PdH2Br6 (space group C2/c) by r2SCAN+rVV10 shifted to the HSE06 gap => calculated onset above band gap 0.20 eV, onset of direct absorption at 10 per μm 2.11 eV, direct absorption at 589 nm 9.4 per μm, efficiency of an ideal solar cell 0.5 μm thick by direct absorption 22.5 %
Rb4SnSiS6 (space group Cm) by r2SCAN + spin-orbit coupling => valence spin splitting 0.00 meV, conduction spin splitting 0.00 meV
C14H23NO2 (space group P-1) by DFT-HSE06 => calculated least direct gap 6.17 eV, calculated band gap with spin-orbit coupling 6.00 eV
CoMnTeO6 (space group P4_2nm) by r2SCAN+U => magnetisation 0.75 T
CaV(CO3)2 (space group R-3) by r2SCAN+U => field gradient Vzz (Ca) -1.61 ×10²¹ V/m², field gradient's asymmetry (Ca) 0.00, quadrupole coupling size (Ca) 1.58 MHz, highest NQR line (Ca) 0.340 MHz, field gradient Vzz (V) -0.03 ×10²¹ V/m², field gradient's asymmetry (V) 0.00
V3Sb2S6 (space group P63/mcm) by DFT-r2SCAN (remark: metallic, and in good metals electrons carry most of the heat) => bulk over shear modulus 1.91, longitudinal sound speed 4.58 km/s, transverse sound speed 2.54 km/s, mean sound speed 2.83 km/s, Debye temperature 310 K, minimum lattice thermal conductivity 0.73 W/(m K)
Pb3I4Br2 (space group R-3m) by DFT-HSE06 => calculated least direct gap 2.94 eV, calculated band gap with spin-orbit coupling 2.12 eV, calculated least direct gap with spin-orbit coupling 2.12 eV
Ti5MoSn2 (space group I4/mmm) by DFT-r2SCAN => resistivity times mean free path along worst axis 25.6 ×10⁻¹⁶ Ω m²